Calculated properties

According to DFT-r2SCAN, CaGa4O7 (space group P21/m) has a magnetic moment per atom of 0.00 μ_B/atom.
According to DFT-PBEsol, Y$_{3}$GeC (space group Pnma) has a modulus of elasticity in shear of 37 GPa and a modulus of elasticity of 98 GPa.
According to DFT-r2SCAN, CrO(PO$_{4}$) (space group Pnma) has a highest magnetic moment on any atom of 0.78 Bohr magnetons, a μ$_{0M}$ of 0.00 T and an energy by which FM order is favored over the best competing order of -7 meV per magnetic atom.
According to DFT-r2SCAN, La2MoO6 (space group I41/acd) has a modulus of elasticity in shear of 48 GPa and a modulus of elasticity of 125 GPa.